{"compound": "amorphous indium gallium zinc oxide with an atomic ratio of In:Ga:Zn = 1:3:2", "system": "O atom (bonded to 1 In, 2 Ga and 1 Zn; to 1 In, 1 Ga and 1 Zn without the defect; 3.64 Å from the defect) at an O vacancy (charge 0; the missing O was bonded to 2 Ga and 2 Zn; nearest metals Zn at 1.5 Å, Ga at 1.5 Å, Zn at 2.3 Å, Ga at 2.3 Å and Ga at 3.5 Å)", "method": "r²SCAN", "remark": "not checked against measurements; a learned potential made the glass; with the core hole its sign may differ", "initial-state O 1s binding-energy shift (relative to its element's mean in the defect-free film) [eV]": 0.07, "initial-state O 1s binding-energy shift (relative to the same atom without the defect) [eV]": 0.19}
{"compound": "CoFe", "space_group": "Pm-3m", "system": "in tension along [111], other stresses relaxed", "method": "PBEsol", "remark": "past the first instability in PBEsol", "volume change (at 35% tensile strain) [%]": 16.5}
{"compound": "wurtzite GaN", "space_group": "P6₃mc", "system": "Cd incorporated on the Ga sublattice complexed with Mn incorporated on the Ga sublattice, charge 0, spin 3/2, about Cs symmetry, nucleus: Ga with 4 N at 1.93 to 1.96 Å, 3.21 Å from the atom with the most spin, mean of 2 alike", "method": "DD-PBE0 on HSE06 geometries", "remark": "the isotropic part lacks core polarization", "isotropic ⁶⁹Ga hyperfine coupling a [MHz]": 30.9, "axial ⁶⁹Ga hyperfine coupling b (A∥ = a + 2b) [MHz]": 1.95}
{"compound": "W", "space_group": "Im-3m", "system": "isolated 1.12 nm thick (110) slab, 5 atomic layers thick, top surface covered by an ordered chlorine overlayer at 7 atoms nm⁻²", "method": "RPBE on rescaled r²SCAN geometries", "density of states at the Fermi level (per atom of the conductor) [states/(eV atom)]": 0.653}
{"compound": "Si(100)-(2×1) surface with one NH₂ and one H per dimer (all NH₂ on the same side of the dimer row)", "system": "etch step (*Si)2(*SiH)Si(NH2) + HCl(g) → (*Si)2(*SiH)SiCl + NH3(g) (HCl replacing NH2), supercell cross-section 1.18 nm²", "method": "RPBE//r²SCAN+rVV10", "remark": "r2SCAN+rVV10 missed its lab check on barriers; a higher saddle may lie on the way; the saddle covers only a later part of the step", "transition-state energy (relative to the separated reactants) [eV]": 0.07}
{"compound": "ordered Hf₀.₅Zr₀.₅O₂", "space_group": "Pc", "system": "Sr incorporated on the Hf sublattice complexed with W incorporated on the Hf sublattice, polar orthorhombic phase, Hf and Zr in alternate (001) planes, charge -2, spin 1, about C1 symmetry, nucleus: Hf with 7 O at 2.04 to 2.24 Å, 3.47 Å from the atom with the most spin", "method": "DD-PBE0 on HSE06 geometries", "remark": "hardly checked against measurements for such a metal; the isotropic part lacks core polarization", "isotropic ¹⁷⁷Hf hyperfine coupling a [MHz]": 7.30, "axial ¹⁷⁷Hf hyperfine coupling b (A∥ = a + 2b) [MHz]": 0.31}
{"compound": "Si2N2O", "space_group": "Cmc21", "system": "C on N's site next to C on N's site, in its lowest form at each charge", "method": "HSE06", "remark": "the supercell may bias an open shell's anisotropy; not checked against measurements", "transition level above the valence band top at a hydrostatic volume change of -1.5% (+2/0) [eV]": 0.631, "transition level above the valence band top at a hydrostatic volume change of +1.5% (+2/0) [eV]": 0.561, "transition level above the valence band top at -2% biaxial strain in the (001) plane (+2/0) [eV]": 0.831, "transition level above the valence band top at +2% biaxial strain in the (001) plane (+2/0) [eV]": 0.435, "transition level above the valence band top at -1% strain under uniaxial stress along [100] (+2/0) [eV]": 0.583, "transition level above the valence band top at +1% strain under uniaxial stress along [100] (+2/0) [eV]": 0.598}
{"compound": "reaction Al(CH3)(Cp)* → Al(CH3)* + (Cp)* on Al-terminated Ni2Al3(10-11)", "method": "optB88-vdW//rev-vdW-DF2", "remark": "the same calculation in rev-vdW-DF2 missed its lab check", "activation barrier from the adsorbed reactant [eV]": 0.17}
{"compound": "SiH4 adsorbed on Si-terminated tetragonal WSi2(112) precovered with 14.5 O per nm²", "system": "1.24 nm² cell", "method": "rev-vdW-DF2", "remark": "this method missed its lab check on clean surfaces; the surface itself rearranges; the layer has a lower arrangement that the search missed; may include a further rebuilding of the surface; it binds differently on the clean surface", "change in adsorption energy from the clean surface (positive if weaker) [eV]": -0.11}
{"compound": "gaseous TiCl2(hmds)", "system": "name: (bis(trimethylsilyl)amido)dichlorotitanium", "method": "ωB97M-V//ωB97X-D3(BJ)", "remark": "not checked against measurements", "adiabatic electron affinity [eV]": 1.56}
{"compound": "clean Si₀.₅Ge₀.₅(001)-2×1", "system": "band of the wag of SiH2 bonded to C and Si (mixed with the Si-C stretch of CH3 bonded to Si; rock of CH3 bonded to Si; one mode per cell) at the reacting site after the step SiH3CH3(g) → SiH2CH3* + H* (at the two atoms of one dimer (bare Si and bare Si)), supercell cross-section 2.5 nm²", "method": "r²SCAN+rVV10", "remark": "not checked against measurements; the product may have lower forms", "infrared intensity (per cell, field normal to the surface) [km/mol]": 6.6}
{"compound": "fluorinated (-111) facet of m-HfO₂ carrying 18.3 F per square nanometre", "system": "ligand transfer F* + Ga(CH3)3 → CH3* + GaF(CH3)2, which hands CH3 to a top Hf atom (originally bonded to 5 F and 3 O), 1.31 nm^2 surface supercell", "method": "ωB97M-V//r²SCAN+rVV10", "remark": "not checked against measurements; the starting site has a lower form; the surface is metastable, as it has a lower form", "energy of the most strongly bound state found (relative to the separated reactants) [eV]": -0.96, "reaction energy (from the most strongly bound state found to the separated products) [eV]": 1.93}